Ba2B6O13H4 in P21, #4 was studied in r2SCAN meta-GGA, where its O 2p orbital occupancy per atom equals 5.0 and its VBM-referenced center of mass of the occupied O 2p partial DOS equals -3.14 eV.
Within r2SCAN meta-GGA, Zn16Sc2Ge in R3m, #160 is found to have a Sc 3d orbital occupancy per atom of 2.3, a centroid of the occupied Sc 3d PDOS (E_F = 0) of -1.86 eV, a Zn 3d orbital occupancy per atom of 10, a centroid of the occupied Zn 3d PDOS (E_F = 0) of -8.05 eV, a Ge 4s orbital occupancy per atom of 1.8 and a centroid of the occupied Ge 4s PDOS (E_F = 0) of -8.86 eV.